[transition-state theory on rev-vdW-DF2//r2SCAN+rVV10] SiOCH model surface of methylated a-SiO2 (2.8 Si-CH3/nm², 1.4 OH/nm²), reaction O-H* + CoCp2 → O-Co(C5H5)* + CpH (CoCp2 = bis(cyclopentadienyl)cobalt) at a full inhibitor layer of bis(dimethylamino)dimethylsilane (bound by SiMe2(NMe2)2 + H* → SiC4H12N* + C2H7N; 0.7 per nm²), surface cell area 1.45 nm², p = 10 Pa (remark: not checked against measurements; from a constrained structure, not a true saddle; one patch of a glass that a learned potential made; the slab may have a lower form; with estimated vibrations): Arrhenius activation energy of the reaction from the adsorbed state (250 °C) = 1.75 eV, log10 of the rate constant of the reaction from the adsorbed state in s⁻¹ (250 °C) = -4.8, log10 of the reverse rate constant in s⁻¹ (250 °C) = 6.5, log10 of the reaction probability per collision (250 °C) = -16.6